Simulation summary

A Be substitutional on Ga complexed with a N substitutional on O in monoclinic Ga2O3 was studied in r²SCAN (remark: Be_Ga–N_O(+2) has rearranged away from the named sites; the host may rearrange around Be_Ga–N_O(+2)), where its Eb (Be_{Ga}[0] + N_{O}[+2] → (Be_{Ga}–N_{O})[+2], positive if bound) equals 1.56 eV.

Within HSE, an Al substitutional on Si complexed with a Cl substitutional on C in 4H-SiC is found to have an Eb (Al_{Si}[−1] + Cl_{C}[+3] → (Al_{Si}–Cl_{C})[+2], positive if bound) of 1.98 eV, an Eb (Al_{Si}[−1] + Cl_{C}[+2] → (Al_{Si}–Cl_{C})[+1], positive if bound) of 1.63 eV, an Eb (Al_{Si}[−1] + Cl_{C}[+1] → (Al_{Si}–Cl_{C})[0], positive if bound) of 1.33 eV, an Eb (Al_{Si}[−1] + Cl_{C}[0] → (Al_{Si}–Cl_{C})[−1], positive if bound) of 0.93 eV and an Eb (Al_{Si}[−1] + Cl_{C}[−1] → (Al_{Si}–Cl_{C})[−2], positive if bound) of 0.63 eV.

A F substitutional on O complexed with a N substitutional on O in tetragonal rutile SnO2 was studied in HSE (remark: F_O–N_O(+6) can rearrange into a lower defect; F_O–N_O(+6) may not be converged; the host may rearrange around F_O–N_O(+6); N_O(+5) can rearrange into a lower defect; N_O(+5) may not be converged; the host may rearrange around N_O(+5)), where its Eb (F_{O}[+1] + N_{O}[+5] → (F_{O}–N_{O})[+6], positive if bound) equals -1.12 eV.

Within r²SCAN, Si on La's site next to Si on La's site in hexagonal La2O3 [P-3m1] is found to have an Eb (Si_{La}[+1] + Si_{La}[+1] → (Si_{La}–Si_{La})[+2], positive if bound) of -0.06 eV and an Eb (Si_{La}[−1] + Si_{La}[+1] → (Si_{La}–Si_{La})[0], positive if bound) of 0.74 eV.

C on O's site next to interstitial F in monoclinic HfO2 [P21/c] was studied in HSE (remark: C_O–F_i(+3) can rearrange into a lower defect; C_O–F_i can rearrange into a lower defect; F_i can rearrange into a lower defect), where its Eb (C_{O}[+4] + F_{i}[−1] → (C_{O}–F_{i})[+3], positive if bound) equals 2.42 eV.

A Mg substitutional on Zr complexed with F in an interstitial position in baddeleyite (ZrO2) was studied in HSE (remark: Mg_Zr–F_i can rearrange into a lower defect; F_i can rearrange into a lower defect), where its Eb (Mg_{Zr}[−2] + F_{i}[−1] → (Mg_{Zr}–F_{i})[−3], positive if bound) equals -0.05 eV.

Within HSE, P on Si's site next to P on Si's site in zinc-blende SiGe [F-43m] (an ordered alloy) (remark: P_Si–P_Si(+2) can rearrange into a lower defect; P_Si–P_Si can rearrange into a lower defect; P_Si(+1) can rearrange into a lower defect) is found to have an Eb (P_{Si}[+1] + P_{Si}[+1] → (P_{Si}–P_{Si})[+2], positive if bound) of -0.29 eV.

An Y substitutional on Zr complexed with a vacant O site in zircon-type ZrSiO4 was studied in HSE, where its Eb (Fermi energy at the valence band edge, positive if bound) equals 0.54 eV, its Eb (Fermi energy at mid-gap, positive if bound) equals 0.86 eV, its Eb (Fermi level at the host's own trapped electron's level, positive if bound) equals -0.63 eV and its Eb (neutral defects, positive if bound) equals 3.36 eV.

A Ga substitutional on Hf complexed with a Sr substitutional on Hf in monoclinic ordered Hf0.5Zr0.5O2 [Pc] (ordered alloy phase) was studied in PBE0, where its Eb (Ga_{Hf}[−1] + Sr_{Hf}[−2] → (Ga_{Hf}–Sr_{Hf})[−3], positive if bound) equals 0.06 eV.

Within HSE, a F substitutional on O complexed with a Na substitutional on Zn in ZnO (remark: a level of Na_Zn may be missing) is found to have an Eb (F_{O}[+1] + Na_{Zn}[−1] → (F_{O}–Na_{Zn})[0], positive if bound) of 0.95 eV.

A C substitutional on N complexed with a S substitutional on N in GaN was studied in r²SCAN, where its Eb (C_{N}[0] + S_{N}[+1] → (C_{N}–S_{N})[+1], positive if bound) equals 0.17 eV and its Eb (C_{N}[−1] + S_{N}[+1] → (C_{N}–S_{N})[0], positive if bound) equals 0.47 eV.

Within HSE, Ga on In's site next to Mo on In's site in bixbyite In2O3 [Ia-3] is found to have an Eb (Fermi level at the host's own trapped hole's level, positive if bound) of 0.08 eV, an Eb (Fermi energy at mid-gap, positive if bound) of 0.21 eV, an Eb (Fermi energy at the conduction band edge, positive if bound) of 0.01 eV and an Eb (neutral defects, positive if bound) of 0.01 eV.

A substitutional S atom complexed with C in an interstitial position in Si was studied in HSE (remark: S_Si–C_i can rearrange into a lower defect), where its Eb (S_{Si}[+1] + C_{i}[0] → (S_{Si}–C_{i})[+1], positive if bound) equals 2.00 eV.

An Al substitutional on Si complexed with a vacant N site in beta-Si3N4 was studied in PBE0, where its Eb (Al_{Si}[−1] + Va_{N}[+3] → (Al_{Si}–Va_{N})[+2], positive if bound) equals 2.25 eV, its Eb (Al_{Si}[−1] + Va_{N}[+1] → (Al_{Si}–Va_{N})[0], positive if bound) equals 1.46 eV, its Eb (Al_{Si}[−1] + Va_{N}[0] → (Al_{Si}–Va_{N})[−1], positive if bound) equals 0.73 eV and its Eb (Al_{Si}[−1] + Va_{N}[−1] → (Al_{Si}–Va_{N})[−2], positive if bound) equals -0.19 eV.

Within PBE0, an As substitutional on Si complexed with a Mg substitutional on Si in alpha-quartz SiO2 [P3221] (remark: the host may rearrange around As_Si–Mg_Si(+1); the host may rearrange around Mg_Si(0)) is found to have an Eb (As_{Si}[+1] + Mg_{Si}[0] → (As_{Si}–Mg_{Si})[+1], positive if bound) of 1.00 eV.

Within r²SCAN, Ta on W's site next to a vacancy of Se in 2H-WSe2 [P63/mmc] is found to have an Eb (Ta_{W}[−1] + Va_{Se}[0] → (Ta_{W}–Va_{Se})[−1], positive if bound) of 0.07 eV.

Within PBE0, an oxygen divacancy in sapphire (Al2O3) (remark: v_O–v_O(-4) may not be converged; the host may rearrange around v_O–v_O(-4)) is found to have an Eb (Va_{O}[−2] + Va_{O}[−2] → (Va_{O}–Va_{O})[−4], positive if bound) of 1.12 eV.

Within r²SCAN, a Te substitutional on As complexed with a vacant As site in AlAs (remark: Te_As–v_As can rearrange into a lower defect) is found to have an Eb (Te_{As}[+1] + Va_{As}[+1] → (Te_{As}–Va_{As})[+2], positive if bound) of -0.12 eV and an Eb (Te_{As}[+1] + Va_{As}[−1] → (Te_{As}–Va_{As})[0], positive if bound) of 0.68 eV.

Within HSE, a Te substitutional on Sb complexed with a vacant Ga site in GaSb is found to have an Eb (Fermi energy at the valence band edge, positive if bound) of 0.71 eV, an Eb (Fermi energy at mid-gap, positive if bound) of 1.05 eV, an Eb (Fermi energy at the conduction band edge, positive if bound) of 1.08 eV and an Eb (neutral defects, positive if bound) of 1.47 eV.

C on N's site next to Ti on Al's site in wurtzite AlN [P63mc] was studied in HSE (remark: C_N–Ti_Al(+4) may not be converged; C_N(+5) may not be converged), where its Eb (Fermi energy at the valence band edge, positive if bound) equals -1.36 eV.

A Be substitutional on B complexed with a vacant B site in c-BN was studied in HSE (remark: Be_B–v_B(-3) may not be converged; Be_B–v_B can rearrange into a lower defect), where its Eb (Be_{B}[−1] + Va_{B}[−2] → (Be_{B}–Va_{B})[−3], positive if bound) equals -1.08 eV.

A Ti substitutional on Hf complexed with a vacant Si site in hafnon (HfSiO4) was studied in HSE (remark: Ti_Hf–v_Si(-4) may not be converged; Ti_Hf–v_Si can rearrange into a lower defect; v_Si(-4) may not be converged; v_Si can rearrange into a lower defect), where its Eb (Fermi energy at mid-gap, positive if bound) equals 1.19 eV.

Within HSE, a Cu substitutional on Ga complexed with H in an interstitial position in GaAs is found to have an Eb (Cu_{Ga}[−1] + H_{i}[+1] → (Cu_{Ga}–H_{i})[0], positive if bound) of 1.04 eV and an Eb (Cu_{Ga}[−2] + H_{i}[+1] → (Cu_{Ga}–H_{i})[−1], positive if bound) of 1.38 eV.

Within HSE, a Mg substitutional on Ti complexed with H in an interstitial position in rutile TiO2 [P42/mnm] (remark: sensitive to the host's soft mode; the host may rearrange around Mg_Ti–H_i(+2)) is found to have an Eb (Mg_{Ti}[0] + H_{i}[+1] + h⁺ → (Mg_{Ti}–H_{i})[+2], positive if bound) of 0.41 eV.